Relaxed structures from a DFT study of the reaction N2H4(g) → N2H3* + H* (dissociative adsorption; N2H3 goes to the In adatom and H to the N rest atom) at an adatom and the nearest rest atom (bare In and bare N) on clean InN(000-1)-2×2 with In adatoms

They can include metastable forms and reference structures, such as a clean host or a free molecule. Learned potentials proposed many of the starting structures, and made any amorphous part.

A slab (H22In51N53), relaxed in r2SCAN+rVV10 with the first 45 atoms held:
126
Lattice="12.2549 0 0 -6.1275 10.6131 0 0 0 27.5" pbc="T T F"
H 3.659 0.852 6
H 9.687 2.743 6
H -1.092 3.481 6
H -2.468 4.389 6
H 3.56 6.281 6
H 5.036 7.019 6
H 3.659 7.927 6
H -2.567 9.818 6
H -1.092 10.556 6
N 4.085 0 6.337
N -2.042 3.538 6.337
N 4.085 7.075 6.337
H 10.213 0 6.707
H 1.021 1.769 6.707
H 7.149 1.769 6.707
H 4.085 3.538 6.707
H 1.021 5.307 6.707
H 7.149 5.307 6.707
H -2.043 7.075 6.707
H -5.106 8.844 6.707
H 1.021 8.844 6.707
In 4.085 0 8.457
In 10.213 0 8.457
In 1.021 1.769 8.457
In 7.149 1.769 8.457
In -2.042 3.538 8.457
In 4.085 3.538 8.457
In 1.021 5.307 8.457
In 7.149 5.307 8.457
In -2.043 7.075 8.457
In 4.085 7.075 8.457
In -5.106 8.844 8.457
In 1.021 8.844 8.457
N 2.042 0 9.145
N 8.17 0 9.145
N -1.021 1.769 9.145
N 5.106 1.769 9.145
N 2.042 3.538 9.145
N 8.17 3.538 9.145
N -1.021 5.307 9.145
N 5.106 5.307 9.145
N -4.085 7.075 9.145
N 2.042 7.075 9.145
N -1.021 8.844 9.145
N 5.106 8.844 9.145
In 8.175 0.008 11.298
In 5.104 1.765 11.292
In 11.217 1.774 11.309
In 2.047 3.55 11.295
In 8.181 3.527 11.314
In -1.024 5.303 11.294
In 5.093 5.308 11.312
In -4.079 7.082 11.298
In 2.049 7.063 11.314
In -1.034 8.845 11.313
In 5.103 8.841 11.292
In -4.075 10.601 11.312
N 1.019 1.769 11.937
N 7.147 5.303 11.948
N 1.021 8.842 11.948
N 4.094 0.012 12.024
N 7.134 1.77 12.019
N 4.09 3.524 12.021
N -2.034 3.551 12.039
N 1.004 5.305 12.029
N -2.034 7.061 12.022
N 4.091 7.087 12.026
N 7.132 8.843 12.013
N 4.094 10.603 12.02
In 1.02 1.772 14.069
In 7.152 5.308 14.087
In 1.018 8.844 14.087
In 4.113 0.034 14.189
In 7.109 1.771 14.185
In 4.102 3.5 14.186
In -2.017 3.578 14.206
In 0.972 5.303 14.197
In -2.023 7.042 14.19
In 4.102 7.108 14.189
In 7.105 8.836 14.177
In 4.107 10.581 14.185
N 2.037 0.005 14.738
N -1.009 1.77 14.79
N 2.035 3.528 14.79
N 8.171 3.539 14.777
N 5.108 5.303 14.772
N 2.037 7.074 14.773
N 8.168 7.071 14.774
N -1.016 8.843 14.776
N 2.043 10.611 14.773
N 5.109 1.774 15.09
N -1.025 5.314 15.122
N 5.102 8.844 15.084
In 1.997 0.08 16.864
In -0.882 1.767 16.925
In 1.975 3.418 16.927
In 8.11 3.65 16.915
In 5.236 5.296 16.91
In 8.101 6.986 16.92
In 1.968 7.184 16.909
In -0.912 8.861 16.923
In 1.987 10.498 16.913
In 5.103 1.749 17.374
In -1.037 5.329 17.419
In 5.116 8.833 17.359
N 1.044 1.734 17.732
N 7.151 5.31 17.695
N 4.007 6.941 17.749
N 1.016 8.845 17.694
N 10.15 0.128 17.773
N 7.303 1.766 17.761
N 10.146 3.407 17.772
N 4.006 3.661 17.773
N 1.165 5.3 17.772
N -2.139 7.24 17.808
N -4.967 8.851 17.76
N -2.124 10.493 17.757
In 9.189 1.767 18.908
In 3.067 5.315 18.902
In -3.091 8.879 18.945
H 1.059 0.919 19.493
H -5.67 10.089 19.885
N 0.964 0.259 20.299
H 2.953 0.507 20.442
N -3.831 10.353 20.575
H -3.8 10.104 21.558

A slab (H22In51N53), relaxed in r2SCAN+rVV10 with the first 45 atoms held:
126
Lattice="12.2549 0 0 -6.1275 10.6131 0 0 0 27.5" pbc="T T F"
H 3.659 0.852 6
H 9.687 2.743 6
H -1.092 3.481 6
H -2.468 4.389 6
H 3.56 6.281 6
H 5.036 7.019 6
H 3.659 7.927 6
H -2.567 9.818 6
H -1.092 10.556 6
N 4.085 0 6.337
N -2.042 3.538 6.337
N 4.085 7.075 6.337
H 10.213 0 6.707
H 1.021 1.769 6.707
H 7.149 1.769 6.707
H 4.085 3.538 6.707
H 1.021 5.307 6.707
H 7.149 5.307 6.707
H -2.043 7.075 6.707
H -5.106 8.844 6.707
H 1.021 8.844 6.707
In 4.085 0 8.457
In 10.213 0 8.457
In 1.021 1.769 8.457
In 7.149 1.769 8.457
In -2.042 3.538 8.457
In 4.085 3.538 8.457
In 1.021 5.307 8.457
In 7.149 5.307 8.457
In -2.043 7.075 8.457
In 4.085 7.075 8.457
In -5.106 8.844 8.457
In 1.021 8.844 8.457
N 2.042 0 9.145
N 8.17 0 9.145
N -1.021 1.769 9.145
N 5.106 1.769 9.145
N 2.042 3.538 9.145
N 8.17 3.538 9.145
N -1.021 5.307 9.145
N 5.106 5.307 9.145
N -4.085 7.075 9.145
N 2.042 7.075 9.145
N -1.021 8.844 9.145
N 5.106 8.844 9.145
In 8.177 0.008 11.299
In 5.105 1.763 11.292
In 11.217 1.769 11.309
In 2.048 3.548 11.298
In 8.18 3.528 11.312
In -1.025 5.302 11.292
In 5.094 5.311 11.312
In -4.081 7.085 11.299
In 2.052 7.067 11.313
In -1.035 8.847 11.312
In 5.104 8.84 11.294
In -4.077 10.599 11.31
N 1.018 1.764 11.936
N 7.149 5.305 11.948
N 1.019 8.844 11.948
N 4.089 0.012 12.029
N 7.135 1.769 12.017
N -2.034 3.547 12.03
N 4.095 3.524 12.013
N 1.004 5.309 12.015
N -2.035 7.063 12.019
N 4.093 7.089 12.031
N 7.132 8.846 12.029
N 4.095 10.599 12.029
In 1.018 1.765 14.069
In 7.146 5.308 14.087
In 1.023 8.842 14.087
In 4.101 0.035 14.193
In 7.111 1.767 14.182
In 4.113 3.503 14.176
In -2.019 3.57 14.194
In 0.977 5.314 14.18
In -2.025 7.04 14.184
In 4.104 7.109 14.199
In 7.1 8.845 14.197
In 4.111 10.573 14.197
N 2.04 3.531 14.736
N 2.033 0.008 14.789
N -1.01 1.766 14.793
N 8.17 3.539 14.773
N 5.111 5.305 14.775
N 2.039 7.079 14.775
N 8.167 7.075 14.774
N -1.02 8.845 14.775
N 2.044 10.61 14.772
N 5.109 1.766 15.084
N -1.026 5.307 15.088
N 5.103 8.838 15.121
In 1.972 0.119 16.923
In -0.884 1.77 16.93
In 1.995 3.459 16.862
In 8.113 3.654 16.911
In 5.218 5.29 16.921
In 8.101 6.968 16.913
In 1.969 7.16 16.922
In -0.894 8.852 16.914
In 1.985 10.495 16.909
In 5.111 1.782 17.36
In -1.005 5.313 17.371
In 5.093 8.819 17.419
N 1.042 1.806 17.731
N 7.303 1.768 17.749
N 7.145 5.308 17.694
N 1.024 8.839 17.694
N 10.145 0.128 17.772
N 10.145 3.408 17.773
N 4.009 3.655 17.76
N 1.164 5.295 17.756
N 3.989 6.909 17.805
N -2.119 7.21 17.759
N -4.961 8.851 17.772
N -2.123 10.495 17.771
In 9.18 1.766 18.904
In 3.048 5.266 18.945
In -3.062 8.843 18.907
H 1.75 2.198 19.487
H 3.291 2.434 19.901
N 2.352 2.47 20.298
H 1.115 4.055 20.337
N 2.098 3.881 20.544
H 2.23 4.049 21.536

A slab (H22In51N53), relaxed in r2SCAN+rVV10 with the first 45 atoms held:
126
Lattice="12.2549 0 0 -6.1275 10.6131 0 0 0 27.5" pbc="T T F"
H 3.659 0.852 6
H 9.687 2.743 6
H -1.092 3.481 6
H -2.468 4.389 6
H 3.56 6.281 6
H 5.036 7.019 6
H 3.659 7.927 6
H -2.567 9.818 6
H -1.092 10.556 6
N 4.085 0 6.337
N -2.042 3.538 6.337
N 4.085 7.075 6.337
H 10.213 0 6.707
H 1.021 1.769 6.707
H 7.149 1.769 6.707
H 4.085 3.538 6.707
H 1.021 5.307 6.707
H 7.149 5.307 6.707
H -2.043 7.075 6.707
H -5.106 8.844 6.707
H 1.021 8.844 6.707
In 4.085 0 8.457
In 10.213 0 8.457
In 1.021 1.769 8.457
In 7.149 1.769 8.457
In -2.042 3.538 8.457
In 4.085 3.538 8.457
In 1.021 5.307 8.457
In 7.149 5.307 8.457
In -2.043 7.075 8.457
In 4.085 7.075 8.457
In -5.106 8.844 8.457
In 1.021 8.844 8.457
N 2.042 0 9.145
N 8.17 0 9.145
N -1.021 1.769 9.145
N 5.106 1.769 9.145
N 2.042 3.538 9.145
N 8.17 3.538 9.145
N -1.021 5.307 9.145
N 5.106 5.307 9.145
N -4.085 7.075 9.145
N 2.042 7.075 9.145
N -1.021 8.844 9.145
N 5.106 8.844 9.145
In 8.177 0.009 11.3
In 5.104 1.762 11.292
In 11.216 1.768 11.309
In 2.048 3.548 11.299
In 8.179 3.526 11.313
In -1.026 5.302 11.292
In 5.094 5.311 11.312
In -4.082 7.087 11.299
In 2.052 7.068 11.311
In -1.035 8.849 11.313
In 5.104 8.841 11.295
In -4.077 10.598 11.31
N 1.017 1.763 11.935
N 7.15 5.305 11.946
N 1.019 8.845 11.947
N 4.088 0.012 12.033
N 7.134 1.769 12.021
N -2.035 3.546 12.03
N 4.096 3.524 12.011
N 1.004 5.31 12.011
N -2.036 7.063 12.017
N 4.093 7.09 12.029
N 7.131 8.846 12.031
N 4.094 10.6 12.032
In 1.016 1.762 14.067
In 7.149 5.308 14.084
In 1.024 8.843 14.086
In 4.1 0.038 14.2
In 7.105 1.767 14.188
In 4.115 3.501 14.176
In -2.02 3.567 14.194
In 0.976 5.317 14.175
In -2.026 7.041 14.181
In 4.103 7.111 14.195
In 7.101 8.847 14.201
In 4.11 10.574 14.2
N 2.038 3.532 14.72
N 2.032 0.009 14.796
N -1.01 1.765 14.798
N 8.169 3.539 14.774
N 5.112 5.307 14.767
N 2.04 7.081 14.775
N 8.167 7.076 14.775
N -1.019 8.844 14.771
N 2.043 10.611 14.776
N 5.106 1.768 15.097
N -1.027 5.306 15.083
N 5.102 8.838 15.122
In 1.985 3.46 16.842
In 1.974 0.129 16.935
In -0.878 1.771 16.937
In 8.108 3.652 16.911
In 5.222 5.298 16.909
In 8.103 6.968 16.914
In 1.974 7.159 16.923
In -0.889 8.846 16.909
In 1.982 10.495 16.914
In 5.097 1.78 17.39
In -1.004 5.31 17.36
In 5.093 8.818 17.419
N 1.048 1.817 17.74
N 4 3.661 17.738
N 1.164 5.295 17.747
N 7.144 5.309 17.694
N 1.026 8.836 17.699
N 10.146 0.128 17.776
N 7.296 1.768 17.754
N 10.143 3.409 17.773
N 3.992 6.905 17.81
N -2.116 7.205 17.758
N -4.959 8.853 17.774
N -2.118 10.483 17.761
In 9.176 1.768 18.905
In 3.06 5.238 18.925
In -3.056 8.842 18.904
H 1.62 2.641 19.561
H 0.974 4.815 20.492
N 1.733 2.894 20.56
N 1.854 4.331 20.678
H 0.848 2.628 20.986
H 2.155 4.538 21.624
